WC predicts that S substituting for N in Ti3InN (Cmmm) (1 in 6) (remark: doubtful: it includes the strain energy of another functional's geometry) has a substitution energy of 2.2 eV. EAM (force field) gives a (100) slab of CuPd$_6$Fe$_2$ (Fmmm, orthorhombic) (7.8 Å film) a surface energy of 1.7 J/m². GGA-PBEsol gives the (100) surface of ZrAuCu (I4mm) (8.5 Å film) a surface energy of 2.0 J/m². GGA-PBEsol gives the (010) surface of ScHfAu4 (C2/m) (7.0 Å film) a density of states within about 0.2 eV of the Fermi level of 0.679 states/eV per atom. r²SCAN predicts that AuAgRh$_2$P$_4$O$_{16}$ (C2/m, monoclinic) has a volume of 12 Å³ per atom. PET-OMat-S (machine-learned potential) predicts that a (010) slab of Al$_2$GaInN$_4$ (C2/m, monoclinic) (6.0 Å film) has a surface energy of 1.7 J/m². GGA-PBEsol gives scandium monotelluride (P6$_3$/mmc, hexagonal) a density of states within about 0.4 eV of the Fermi level of 0.606 states/eV per atom. LDA predicts that a (10$\bar{1}$0) slab of Zn$_3$Pd$_2$PtZr$_3$ (P$\bar{6}$2m, hexagonal) (12.3 Å film) (remark: doubtful: it includes the strain energy of another functional's geometry) has a surface energy of 2.4 J/m². r2SCAN+SOC gives In$_3$Hf$_{12}$Mg (P4/mmm, tetragonal) (remark: doubtful: it includes the strain energy of another functional's geometry) a formation energy of -0.1 eV per atom. r2SCAN+rVV10 gives a (11$\bar{2}$0) slab of NiMg$_2$O$_3$ (P$\bar{3}$m1, trigonal) (4.5 Å film) a calculated band gap of 0.2 eV. HSE gives a (100) slab of ZnHg$_2$O$_3$ (Cmc2$_1$, orthorhombic) (5.3 Å film) an ionization potential of 6.1 eV. HSE predicts that the (010) surface of La3Rh2In3 (C2/m) (4.8 Å film) has a calculated band gap of 0.0 eV. GGA-PBEsol predicts that GeCr$_2$VSe$_2$S$_4$ (P1, triclinic) has a volume of 18 Å³ per atom. r²SCAN gives the (101) surface of Z-phase TaCrN (P4/nmm) (11.1 Å film) a mean distance to the nearest neighbour of 2.082 Å, a distance between the film's outermost nuclei of 10.32 Å and a shortest distance between two atoms of 1.956 Å. r2SCAN+rVV10 gives a (110) slab of AgScCs$_2$F$_6$ (Fm$\bar{3}$m, cubic) (6.3 Å film) an ionization potential of 6.6 eV. GGA-PBEsol predicts that the (100) surface of TiGeO4 (C2/m) (4.7 Å film) has a surface energy of 1.3 J/m². LC-ωPBE predicts that GaAl3SbPAs2 (Amm2) has a volume of 23 Å³ per atom. GGA-PBEsol predicts that the (11-20) surface of Rh2Co5Ni (R3m) (3.8 Å film) has a surface energy of 2.7 J/m². GGA-PBEsol predicts that the B$_{\mathrm{S}}$ defect in AgPd$_3$S$_4$ (P4$_2$/m, tetragonal) (1 in 16) has a substitution energy of 2.4 eV. r2SCAN+SOC predicts that a (11$\bar{2}$0) slab of AlGa$_4$P$_3$As$_2$ (R3m, rhombohedral) (3.9 Å film) has an electron affinity of 3.6 eV. r2SCAN+SOC gives the (110) surface of Pd3Se (Cmcm) (13.6 Å film) a density of states within about 0.2 eV of the Fermi level of 0.552 states/eV per atom. SevenNet-0 (machine-learned potential) predicts that Nb substituting for Sc (4-fold site) in Sc2CrC2 (C2/m) (1 in 12) has a substitution energy of 0.0 eV. GGA-PBEsol predicts that a (10$\bar{1}$0) slab of Cu$_3$Ni$_3$Ti$_2$ (R32, rhombohedral) (7.8 Å film) has a density of states within about 0.2 eV of the Fermi level of 0.707 states/eV per atom. HSEsol predicts that the neutral V$_{\mathrm{Zr}}$ defect in Zr$_6$NO (R$\bar{3}$, rhombohedral) (32-atom cell) has a density of states within about 0.4 eV of the Fermi level of 0.527 states/eV per atom. r²SCAN gives Pb$_3$S$_2$Se (Immm, orthorhombic) (remark: doubtful) a hole mass (harmonic mean over directions) of 0.143 m_e. mBEEF predicts that AlRuSrO$_6$ (P312, trigonal) has a calculated gap between filled and empty levels of 0.048 eV. r²SCAN gives the Lu$_{\mathrm{Nb}}$ defect in Nb$_3$Se$_4$ (P6$_3$/m, hexagonal) (1 in 12) a substitution energy of -1.6 eV. PBEsol+DMFT predicts that a (110) slab of IrRuO$_4$ (I4$_1$md, tetragonal) (4.5 Å film) has a largest lasting moment of a d shell in the paramagnet of 0.458 μB, a largest instantaneous moment of a d shell of 1.606 μB and a mass enhancement of the quasiparticles of 1.227. PET-OMAD-S+D3(BJ) (machine-learned potential) gives ordered Cs$_{0.25}$K$_{0.75}$Au (Im$\bar{3}$m, cubic) a volume of 28 Å³ per atom. vdW-DF2 gives VNb$_7$ (I4/mmm, tetragonal) a density of states within about 0.4 eV of the Fermi level of 1.482 states/eV per atom. r²SCAN predicts that Au$_8$Pt (I4/mmm, tetragonal) has a lattice constant a of 8.712 Å, a lattice constant c of 4.100 Å, a density of 18.90 g/cm³, a mean distance to the nearest neighbour of 2.884 Å and a shortest distance between two atoms of 2.876 Å. LDA gives ZrMnCu$_2$S$_4$ (Fmm2, orthorhombic) a calculated widest gap near the Fermi level of 0.686 eV and a calculated gap between filled and empty levels of 0.686 eV.